DFT results

Q: What does PBE+D3(BJ) give for TiZrS4 [P-3m1]?
A: The volume is 20 Å³/atom.

Task: estimate the LDA result for Mo6SbS8 [R-3, rhombohedral].
Answer: theoretical band gap 0.0 eV

Q: What does r²SCAN give for Li2MgZrO4 [I-4m2, tetragonal] (ε_[001] = +0.8%, uniaxial)?
A: The volume is 10 Å³/atom.

Q: What does PBEsol give for PbSi2N4 [Pm, monoclinic] (under 10 GPa pressure)?
A: The volume is 11 Å³/atom.

Q: What does SevenNet-0 (machine-learned potential) give for Mn3Fe4Ni [C2/m, monoclinic] (remark: doubtful: it relaxed to a cell whose proportions differ from the given one's by over 8%)?
A: The volume is 11 Å³/atom.

Q: What does TPSS give for Co2AlSi2 [P-3m1, trigonal]?
A: The density of states within about 0.2 eV of the Fermi level is 0.288 states/eV per atom.

Q: What does r²SCAN give for WMoIrPt [Pmm2, orthorhombic] (ε_[001] = +1%, uniaxial)?
A: The density of states within about 0.2 eV of the Fermi level is 0.477 states/eV per atom, the mean Fermi velocity is 5.705 10⁵ m/s, the energy relative to the unstrained cell is 2.342 meV/atom and the uniaxial stress, positive in tension is 4.699 GPa.

Q: What does PBEsol give for B2 CoAl [Pm-3m] (+1% biaxial strain in the (001) plane)?
A: The density of states within about 0.2 eV of the Fermi level is 0.434 states/eV per atom, the mean Fermi velocity is 2.806 10⁵ m/s, the energy relative to the unstrained cell is 2.449 meV/atom and the mean in-plane stress, positive in tension is 3.267 GPa.